Simulation summary

Compound & Space group & Case & Theory & Remark & E$_{form}$ [eV] \\
\hline
TaCu$_3$Zn$_2$ & P4/mmm & V$_\text{Zn}^{0}$, 24-atom cell, from the pure elements & SG4 & doubtful: it includes the strain energy of another functional's geometry & 1.75 \\
Sc$_6$RuBi$_2$ & P$\bar{6}$2m & V$_\text{Sc}^{0}$ (12-fold site), 27-atom cell, from the pure elements & HSE06 & doubtful: it includes the strain energy of another functional's geometry & 1.97 \\
YNi3Si2 & P63/mmc & neutral Y vacancy, 36-atom cell, from the pure elements & r2SCAN-L & doubtful: it includes the strain energy of another functional's geometry & 4.38 \\
PtIn$_6$ & P4/mmm & V$_\text{Pt}^{0}$, 28-atom cell, Pt-rich & HSE06 & doubtful: it includes the strain energy of another functional's geometry & 1.64 \\
CaPd$_6$In$_6$ & C2/m & In$_\text{Pd}^{0}$ (site 1 of 2), 26-atom cell, from the pure elements & r2SCAN & - & 0.69 \\
YPt$_9$Ga$_2$ & P4/mmm & V$_\text{Pt}^{0}$ (site 4 of 4), 24-atom cell, from the pure elements & PBEsol & - & 1.35 \\
In$_3$Al$_3$P$_5$Sb & Cm & Li$_\text{i}^{0}$, 36-atom cell, from the pure elements & r2SCAN+D3(BJ) & doubtful & 0.30 \\
BaRuSbO$_6$ & P312 & H$_\text{i}^{0}$, 27-atom cell, from the pure elements & BLYP & doubtful: it includes the strain energy of another functional's geometry & -0.53 \\
MgZnGe3O8 & Cm & neutral Ge vacancy (site 1 of 2), 26-atom cell, from the pure elements & r2SCAN+rVV10 & - & 10.52 \\
Cd$_3$Hg$_2$Se$_2$Te$_3$ & Cm & V$_\text{Te}^{0}$ (next to 4 Cd), 30-atom cell, from the pure elements & MACE-MPA-0 (machine-learned potential) & - & 2.45 \\
TaMnRuGa & F$\bar{4}$3m & V$_\text{Ta}^{0}$, 32-atom cell, from the pure elements & GAM & doubtful: it includes the strain energy of another functional's geometry & 1.66 \\
TaMoSe$_2$Te$_2$ & P3m1 & V$_\text{Mo}^{0}$ (next to 3 Se and 3 Te), 36-atom cell, from the pure elements & rVV10 & - & 3.19 \\